Q: What does PBEsol give for the AlCuNi2(100) surface (I4/mmm, tetragonal) (9.3 Å thick)?
A: The surface energy is 2.29 J/m2.

Q: What does PET-OMat-S (machine-learned potential) give for the CuSr2Ge2(010) surface (C2/m, monoclinic) (8.7 Å thick)?
A: The surface energy is 0.71 J/m2.

Q: What does PBEsol give for the (110) surface of Pd2B (Pnnm) (10.4 Å film)?
A: The surface energy is 1.58 J/m2.

Q: What does MACE-MPA-0 (machine-learned potential) give for the Co3Mn2Ta(010) surface (Cmmm, orthorhombic) (12.3 Å thick)?
A: The surface energy is 2.08 J/m2.

Q: What does PBEsol give for the CuPd2Ca2(100) surface (Immm, orthorhombic) (4.2 Å thick)?
A: The surface energy is 1.12 J/m2.

Task: estimate the r²SCAN+D4 result for the Hg3STe2(100) surface (Imm2, orthorhombic) (6.7 Å thick).
Answer: surface energy 0.26 J/m2

Q: What does r2SCAN give for the PtLa6Se5(010) surface (C2/m, monoclinic) (19.1 Å thick)?
A: The surface energy is 0.86 J/m2.

Task: estimate the r²SCAN+D4 result for the (11-20) surface of Cd2Zn3S2Se3 (R3m) (6.0 Å film).
Answer: surface energy 0.52 J/m2

Task: estimate the r²SCAN+D3(BJ)+SOC result for the Sr2AsCl(11-20) surface (R-3m, rhombohedral) (11.1 Å thick) (remark: doubtful: it includes the strain energy of another functional's geometry).
Answer: surface energy 0.84 J/m2

Task: estimate the EAM (force field) result for the Cu3CoTi4(100) surface (I4mm, tetragonal) (8.6 Å thick).
Answer: surface energy 1.55 J/m2

Q: What does r2SCAN give for the (100) surface of In3Ga2Sb5 (I-4m2) (4.5 Å film)?
A: The surface energy is 0.40 J/m2.

Q: What does r²SCAN+SOC give for the (10-10) surface of Hf6AlAs2 (P-62m) (12.5 Å film) (remark: doubtful: it includes the strain energy of another functional's geometry)?
A: The surface energy is 1.82 J/m2.